[PBEsol ΔSCF on r²SCAN+rVV10 geometries] hydroxylated (-111) face of monoclinic-phase HfO2 bearing 2.3 terminal and 2.3 bridging OH groups per square nanometer, surface Hf atom (bonded to 6 O and H, and to C of the adsorbate; 1.8 Å below the adsorbate-free surface's top heavy atom) beside the adsorbed product of the step O-H* + Hf(MeCp)2Me(OMe) → O-Hf(MeCp)Me(OMe)* + MeCpH, coverage 0.76 × 10¹⁴ cm⁻² (remark: its lab check passed, but had no case like this; its calibration, in a metal, may not carry over; the product may have lower forms; less sure for a transition metal in a compound): Hf 4f7/2 binding energy (referenced to the vacuum level of the adsorbate-free surface, calibrated to one measured line) = 21.09 eV
[HSE06 ΔSCF on r²SCAN+rVV10 geometries] gaseous tricarbonyl(1,3-cyclohexadiene)ruthenium (Ru(chd)(CO)3), Ru atom (bonded to 7 C), free molecule (remark: its lab check passed, but lacked some of these elements; less sure for a transition metal in a compound): core-level Ru 3d5/2 binding-energy shift (relative to Ru bonded to 10 C in gaseous RuCp2) = 1.50 eV
[harmonic transition-state theory on optB88-vdW//rev-vdW-DF2] surface step SiF2I(ads) → SiF2(ads) + I(ads) on CsCl-structured RuSi(110) with mixed Ru/Si termination (remark: the same calculation in rev-vdW-DF2 missed its lab check on barriers): log10 k_fwd (s⁻¹) at 200 °C = 10.0, log10 k_fwd (s⁻¹) at 300 °C = 10.5, log10 k_fwd (s⁻¹) at 400 °C = 10.8, log10 of the reverse rate constant in s⁻¹ at 300 °C, per site at unit coverages = 9.8
[harmonic transition-state theory on rev-vdW-DF2] step in which adsorbed RhH(CO)4 and adsorbed O react to give adsorbed RhH(CO)3 and adsorbed CO2 on Rh(111) (remark: this method missed its lab check on barriers; a bond is so stretched that an adsorbate may be little more than its pieces; the barrier may be far too high, as the path may not begin at the reactant's lowest pose; only an estimate, as no saddle converged): log10(kf/s⁻¹) at 200 °C, per site at unit coverages = -1.7, log10(kf/s⁻¹) at 300 °C, per site at unit coverages = 0.9, log10(kf/s⁻¹) at 400 °C, per site at unit coverages = 2.7